Computed values

At the PW91 level, AlSc3O6 (No. 146) shows a calculated energy band gap of 4.3 eV. At the HSE06@PBE level, rutile GeO2 (P42/mnm) (+3.38% shear strain between [110] and [001]) shows a calculated energy band gap of 3.4 eV. As measured, unstrained GeO2 (rutile, P42/mnm) has a band gap of 4.68 eV. At the r2SCAN+rVV10 level, GaB3N2P2 (No. 156) (lattice parameters set to AlB3N2P2 values) shows a calculated energy band gap of 0.8 eV. According to SCAN, Ge5Si (P-3m1) (-3% biaxial strain in the (0001) plane) (remark: doubtful: the gap is so narrow that the bands may be crossed or inverted) has a calculated energy band gap of 0.1 eV.